The (10-11) surface of TaNb6Co6 (R-3m) (4.2 Å film) was studied in GGA-PBEsol, where its E_surf equals 3.1 J/m².